Task: estimate the TASK result for missing O atom near the interface of an Al2O3 film on Si(001) (3.8 Å into the amorphous Al2O3 from interface 2, the lower (001) face of Si against Al2O3, at a site bonded to 3 Al) (remark: one site in one model; a metastable level in HSE06; includes a wider rearrangement of the stack; not converged with the cell's size; an unsure charge correction; a lower structure may be missing; the same calculation in HSE06 missed its lab check).
Answer: E(+2/+1) − E_V, with E_V of Si 0.94 eV

Task: estimate the TASK result for interstitial H near the interfaces of the HfO2/SiO2/Si(110) structure (2.3 Å into the amorphous HfO2 from interface 3, the second interface of SiO2 with HfO2, bonded to 1 O at charge +1, bonded to 3 Hf at charge -1) (remark: one site in one model; one charge is only metastable; the same calculation in HSE06 missed its lab check).
Answer: E(0/-1) − E_V, with E_V of Si -0.72 eV